DFT results

When Cu2HOI [Pnma] is calculated with SevenNet-l3i5 (machine-learned potential) (remark: doubtful: it relaxed to a cell whose proportions differ from the given one's by over 8%), the formation energy is -0.40 eV per atom. We ran r²SCAN on Ca6SnGeO2 [P4/mmm] (remark: doubtful: it includes the strain energy of another functional's geometry) and found that its formation energy is -1.77 eV per atom. We ran WC on Li2BiNbO6 [R3] and found that its formation energy is -1.94 eV per atom. When CoNiSi4 [R-3m] is calculated with r²SCAN (remark: doubtful: it includes the strain energy of another functional's geometry), the formation energy is -0.42 eV per atom. When SbAsF6 [Pm] is calculated with PET-MAD-S 1.6+D3(BJ) (machine-learned potential) (remark: doubtful: it relaxed to a cell whose proportions differ from the given one's by over 8%), the formation energy is -2.38 eV per atom. When Ge2V3O8 [P21/c] is calculated with PBE+U, the formation energy is -2.27 eV per atom. When InCuO [P4222] is calculated with r²SCAN, the formation energy is -0.51 eV per atom. When AgCd2CCl [Imma] (ordered Cm structure) is calculated with r²SCAN, the formation energy is 0.16 eV per atom.